DFT results

| Formula | Case | Theory | Remark | Segregation energy from a substitutional site in bulk MoSi2 (negative if bound) [eV] |
|---|---|---|---|---|
| antimony substituted for silicon at the (114)[1-10] symmetrical tilt grain boundary in C11b-structured MoSi2 | substitutional at a Si site 2.0 Å from the GB plane, one solute per 0.81 nm² | DFT (r2SCAN) | not checked against measurements | -0.86 |